Calculated properties

crystal, space group, case, functional, remark, result
PtGeSb, P21/c, "(010) surface, 12.9 Å film", DFT-PBEsol, -, γ_surf 1.19 J m⁻²
CaAl2O4, "P2_1/m, No. 11", "substitutional Ga impurity at the Ca site, 1 in 4", DFT-PBEsol, -, substitution energy 5.43 eV
Sc2MoGa5(100) surface, "I4mm, No. 107", 9.2 Å film, DFT-PBEsol, -, work function Φ 4.41 eV
ScAuSn, -, "(10-10) surface slab, about 8 Å thick (on the ordered crystal's own axes)", DFT-HSE06, -, calculated E_g 0.00 eV
PdCu4Zn5, P4/mmm, -, DFT-HSE06, -, "near-Fermi-level density of states (DOS, window half-width ≈ 0.2 eV) 0.236 states/eV per atom"
HfCoNiSi3, R3m, "neutral Si vacancy (next to 3 Co and 1 Ni), 24-atom cell", r²SCAN+rVV10, -, "near-Fermi-level density of states (DOS, window half-width ≈ 0.4 eV) 0.471 states/eV per atom"
SrAg5Al7, "Imm2, No. 44", "substitutional Pd impurity at the Ag site (12-fold site), 10% Pd", DFT-PBEsol, -, "near-Fermi-level density of states (DOS, window half-width ≈ 0.4 eV) 0.272 states/eV per atom"
Zr3Ge2, "P4/mbm, No. 127", "neutral Ge monovacancy, 30-atom cell", v2-sregTM, -, "near-Fermi-level density of states (DOS, window half-width ≈ 0.4 eV) 0.811 states/eV per atom"
TaW3S7Te, P3m1, -, DFT (LDA), -, "near-Fermi-level density of states (DOS, window half-width ≈ 0.4 eV) 0.208 states/eV per atom"
Co5Te6, R-3, -, DFT-PBEsol, -, heat of formation -0.17 eV atom⁻¹
PtSe2, Pa-3, -, DFT-PBEsol, -, "Poisson's ratio (Voigt–Reuss–Hill average) 0.366; isotropic aggregate V_P 4.218 km s⁻¹; speed of sound (shear waves, polycrystal) 1.938 km s⁻¹; Debye temperature derived from elastic moduli 242.5 K"
HfTaSe4, "P-3m1, No. 164", "neutral Ta monovacancy, 36-atom cell", r²SCAN+D3(BJ), -, "near-Fermi-level density of states (DOS, window half-width ≈ 0.4 eV) 0.334 states/eV per atom"
PtNi3, Cmmm, "neutral Ni vacancy (site 2 of 3), 32-atom cell", GAM, -, "near-Fermi-level density of states (DOS, window half-width ≈ 0.4 eV) 1.425 states/eV per atom; spin polarisation of the electronic states near the Fermi level -74.78 %; cell spin magnetic moment 20.07 Bohr magnetons; maximum site-projected spin moment 0.808 Bohr magnetons"
TlHgGaF6, "P312, No. 149", -, DFT-PBEsol, -, bulk modulus 33 GPa
Hf3Rh2NiGa3, "P31m, No. 157", "neutral Rh monovacancy, 27-atom cell", DFT-r2SCAN, -, "near-Fermi-level density of states (DOS, window half-width ≈ 0.4 eV) 0.497 states/eV per atom"
LaZnHfAs3, "P2_1/m, No. 11", -, DFT-r2SCAN, -, "near-Fermi-level density of states (DOS, window half-width ≈ 0.4 eV) 0.112 states/eV per atom"
ordered Zr0.5Ti0.5As, "R3m, No. 160", -, DFT-HSE06, -, "near-Fermi-level density of states (DOS, window half-width ≈ 0.4 eV) 0.240 states/eV per atom"
Sr2Au4Al3Ge, P-4m2, "Ga substituting for Ge, 1 in 4", r²SCAN+SOC, doubtful: it includes the strain energy of another functional's geometry, substitution energy -0.46 eV
Rb2CrF6, "Fm-3m, No. 225", "neutral F monovacancy, 36-atom cell", HISS, -, cell spin magnetic moment 9 Bohr magnetons; maximum site-projected spin moment 2.475 Bohr magnetons
Pd5CuAs, "P4/mmm, No. 123", "substitutional Al impurity at the As site, 1 in 4", SevenNet-l3i5 (machine-learned potential), -, substitution energy -0.51 eV
LaAuSi, P-6m2, "(11-20) surface, 6.5 Å film", DFT-PBEsol, -, "near-Fermi-level density of states (DOS, window half-width ≈ 0.2 eV) 0.651 states/eV per atom"
MgScRhZn, F-43m, "(110) surface, 11.3 Å film", BLYP, -, "near-Fermi-level density of states (DOS, window half-width ≈ 0.2 eV) 0.733 states/eV per atom"
NaBaNb2O6, "P4/mmm, No. 123", -, PBEsol+DMFT, -, largest long-lived d-shell local moment in the paramagnetic state 0.126 Bohr magnetons; largest instantaneous d-electron local moment 1.423 Bohr magnetons; quasiparticle mass enhancement 1.137
NbMnAu2, "P4/mmm, No. 123", "neutral interstitial H, 32-atom cell", DFT-PBEsol, -, "near-Fermi-level density of states (DOS, window half-width ≈ 0.4 eV) 0.715 states/eV per atom; cell spin magnetic moment 0.000 Bohr magnetons; maximum site-projected spin moment 3.759 Bohr magnetons"